Calculated properties

Formula & Symmetry & System & Method & Remark & Result \\
\hline
orthorhombic LaPdSn$_{2}$ & Cmcm, No. 63 & (100) slab, film 9.0 angstroms in thickness & r2SCAN meta-GGA & - & surface energy 0.98 J/m2 \\
monoclinic Sr$_{2}$InSn & P2$_{1}$/m, No. 11 & (100) slab, film 18.7 angstroms in thickness & r2SCAN meta-GGA & - & work function 3.03 eV \\
Rh5PdSe8 & F222 & S substituting for Se (next to 1 Pd and 3 Rh), 1 in 16 & SevenNet-0 (machine-learned potential) & doubtful & substitution energy -0.06 eV \\
c-sodium tetraselenophosphate & - & Te-for-Se substitution, site fraction 1/16 & B1WC & - & calculated widest gap near the Fermi level 1.989 eV; calculated gap between filled and empty levels 1.989 eV \\
orthorhombic HfNb$_{2}$IrO$_{8}$ & Cmmm, No. 65 & (100) slab, film 10.2 angstroms in thickness & HSE06 hybrid DFT & - & calculated band gap 0.00 eV \\
HfTi2SiO8 & P2 & neutral Ti vacancy (site 1 of 2), 24-atom cell & DD-r2SCANH & doubtful & calculated widest gap near the Fermi level 1.840 eV \\
tetragonal Mg$_{2}$AuSn & P4/mmm, No. 123 & (110) slab, film 6.9 angstroms in thickness & HSE06 hybrid DFT & doubtful: it includes the strain energy of another functional's geometry & surface energy 0.69 J/m2 \\
monoclinic Ga$_{2}$NP & Cm, No. 8 & (010) slab, film 5.3 angstroms in thickness & HSE06 hybrid DFT & - & electron affinity 3.92 eV \\